TiHfO4 (space group F-43m), -0.5% biaxial strain in the (001) plane by DFT (r2SCAN) → E_strain 0.241 meV/atom, direction-averaged in-plane stress σ_ip (positive for tension) -0.295 GPa
Cd5ZnS6 (space group R3), biaxially strained by -2% in the (0001) plane by MACE-MPA-0 (machine-learned potential) → E_strain 6.073 meV/atom, direction-averaged in-plane stress σ_ip (positive for tension) -1.971 GPa
MoSSe (space group P-6m2), biaxially strained by -0.75% in the (0001) plane by DFT (LDA) → E_strain 1.788 meV/atom, direction-averaged in-plane stress σ_ip (positive for tension) -2.034 GPa
SnSiO4 (space group Cc), uniaxial [010] strain of +2.4% by DFT (PBEsol) → E_strain 0.417 meV/atom, uniaxial stress (tension positive) 0.710 GPa
IrSi (space group P213), uniaxial [001] strain of -0.5% by CHGNet 0.3.0 (machine-learned potential) → E_strain -0.107 meV/atom, uniaxial stress (tension positive) 0.414 GPa
Ca2CrO4 (space group I4/mmm), biaxially strained by +1.5% in the (001) plane by MACE-MPA-0 (machine-learned potential) → E_strain 3.461 meV/atom, direction-averaged in-plane stress σ_ip (positive for tension) 2.916 GPa
T′-La2CuO4 (space group I4/mmm), +1.5% [100]/[001] shear strain by MACE-MPA-0 (machine-learned potential) → E_strain 0.366 meV/atom, shearing stress 0.533 GPa
Ba2H3NO6 (space group P-62m), uniaxial [0001] strain of +2% by PBE+D3(BJ) → E_strain 1.212 meV/atom, uniaxial stress (tension positive) 1.482 GPa
alpha-NaAlO2, uniaxial [1-100] strain of -1% by DFT (PBE) → E_strain 0.946 meV/atom, uniaxial stress (tension positive) -2.911 GPa
MoRu (space group P-6m2), +1.6% biaxial strain in the (0001) plane, other dimensions held by PET-MAD-S 1.6 (machine-learned potential) → E_strain 9.695 meV/atom, direction-averaged in-plane stress σ_ip (positive for tension) 6.549 GPa
LuZn3PAs2 (space group P-6m2), +0.5% uniaxial strain along [0001] by PBEsol+U → E_strain 0.303 meV/atom, uniaxial stress (tension positive) 0.824 GPa
orthorhombic MgGeN2, uniaxial [010] strain of +3% by PET-OMat-S (machine-learned potential) → E_strain 6.228 meV/atom, uniaxial stress (tension positive) 5.329 GPa